At the rev-vdW-DF2 level, GaBNP (No. 156) (at a pressure of 6 GPa) shows a DOS near E_F (about ±0.2 eV) of 0.160 states/eV per atom and an average Fermi velocity of 11.91 10⁵ m/s.

At the SevenNet-l3i5 (machine-learned potential) level, Ca2TiSnO6 (Pmm2) shows a formation energy per atom of -2.59 eV atom⁻¹.

According to PBE, HfWN2 (No. 164) has a mass density of 14.70 g/cm³, an average nearest-neighbor distance ⟨d_NN⟩ of 2.228 Å, a cell length a of 2.940 Å, a length of lattice vector c of 5.892 Å and a ⟨d_NN⟩ (W site, 6-fold coordination) of 2.209 Å.

At the r2SCAN level, SnGeTe2 (No. 123) shows an atomic volume of 29.5 Å3/atom.

According to MACE-MPA-0 (machine-learned potential), MnBO3 (No. 148) has a bulk modulus B of 130 GPa.

According to r2SCAN+D3(BJ), W4Se3Te5 (Pm) has a DOS near E_F (about ±0.4 eV) of 0.213 states/eV per atom.

At the r2SCAN level, WMoO5 (No. 38) (remark: doubtful: it includes the strain energy of another functional's geometry) shows a formation energy per atom of -2.17 eV atom⁻¹.

According to PET-OMAD-S+D3(BJ) (machine-learned potential), WMoSe4 (No. 59) (-1.5% uniaxial strain parallel to [001]) has an energy relative to the unstrained structure of 2.564 meV/atom and a σ_uniaxial (tensile > 0) of -2.893 GPa.

According to PBEsol, MoRuN2 (No. 36) (+1% isotropic strain within the (001) plane) has a DOS near E_F (about ±0.4 eV) of 0.637 states/eV per atom.

According to LDA, WMoS4 (Pm) (+1.5% biaxial strain in the (001) plane) has an electron band mass of 0.59 m_0.

At the PBE level, PbTaCSn (No. 156) (remark: doubtful) shows an average Fermi velocity of 4.385 10⁵ m/s.

According to SevenNet-0 (machine-learned potential), Mg2ZnO3 (No. 12) (-2% isotropic strain within the (001) plane) has an atomic volume of 9.6 Å3/atom.